DFT results

compound & symmetry & system & theory & remark & result \\
\hline
ZrIr2Zn & Fm-3m & (110) surface, 8.9 Å film & r2SCAN & - & average nearest-neighbor distance 2.664 angstrom; slab thickness between the outermost nuclei 7.213 angstrom; separation of the closest pair of atoms 2.627 angstrom \\
Ta$_4$AlC$_3$ MAX phase & - & germanium substitutional on carbon (site 1 of 2), doped with 16.7% germanium & PBEsol+SOC & - & near-Fermi-level density of states (DOS, window half-width ≈ 0.4 eV) 0.439 states/eV per atom \\
RbAlS$_2$ & No. 40 & neutral aluminum-site vacancy, 48 atoms/cell & r2SCAN & - & mean outward NN displacement Δr around the defect -0.072 angstrom; maximum displacement of a host atom from its unrelaxed position 0.868 angstrom \\
Mg$_4$Ag$_2$InGaS$_8$ & No. 38 & - & HSE06 & - & median energy of optical excitations 7.729 eV; ΔE$_{mix}$ vs. I$\bar{4}$2m Mg$_2$AgInS$_4$ and I$\bar{4}$2m Mg$_2$AgGaS$_4$ 3.503 meV atom⁻¹ \\
Mg$_4$Ag$_2$Cu & No. 166 & calcium substitutional on magnesium (11-fold site), 1/16 substitution & SevenNet-l3i5 (machine-learned potential) & - & substitution energy E$_{sub}$ 0.20 eV \\
TiRuRhAl(110) & No. 216 & t$_{film}$ = 6.4 Å & r2SCAN+rVV10 & - & near-Fermi-level density of states (DOS, window half-width ≈ 0.2 eV) 0.615 states/eV per atom \\
FeRh4Si2 & R-3m & (0001) surface, 13.3 Å film & PBEsol & - & net magnetic moment μ 0.62 Bohr magnetons per atom \\
Mg$_7$Sb & No. 187 & - & HSE06 & doubtful & near-Fermi-level density of states (DOS, window half-width ≈ 0.4 eV) 0.352 states/eV per atom \\
alpha-titanium trichloride & No. 148 & - & r2SCAN+D3(BJ) & - & net magnetic moment μ 0.25 Bohr magnetons per atom \\
Fe$_2$Pt$_2$PdNi$_3$ & No. 99 & zinc substitutional on nickel (next to 4 Fe, 6 Ni and 2 Pd), 1/12 substitution & PBEsol & - & near-Fermi-level density of states (DOS, window half-width ≈ 0.4 eV) 0.970 states/eV per atom; spin polarisation in the vicinity of the Fermi level -57.54 %; total spin moment per cell 35.3 μ_B; largest single-site spin moment (m$_{max}$) 3.114 μ_B \\
Pb2Sn2S3Te & P-1 & (100) surface, 13.8 Å film & r2SCAN+rVV10 & doubtful: the cells may differ in a second way, such as a distortion that only some of them made, so their differences needn't come from the stated change & EA 4.17 eV \\
WMoSSe$_3$ & No. 6 & isolated sheet, 1L nanosheet & r2SCAN+D3(BJ) & doubtful & EA 4.10 eV \\
Mg2HgSe3 & Cc & (010) surface, 19.1 Å film & MVS & - & EA 3.92 eV \\
NbVAl$_6$ & No. 123 & neutral aluminum-site vacancy (next to 8 Al and 4 V), 32-atom cell, μ$_i$ = μ$_i$(pure element) & r2SCAN & - & E$_{form}$ 2.38 eV \\
MgMnF$_4$(001) & No. 15 & t$_{film}$ = 5.5 Å & r2SCAN+rVV10 & doubtful: it includes the strain energy of another functional's geometry & surface energy σ 0.86 J m⁻² \\
Co$_7$Cu(100) & No. 44 & t$_{film}$ = 6.1 Å & PBEsol & - & near-Fermi-level density of states (DOS, window half-width ≈ 0.2 eV) 1.069 states/eV per atom; spin polarisation in the vicinity of the Fermi level -71.87 %; largest single-site spin moment (m$_{max}$) 1.910 μ_B \\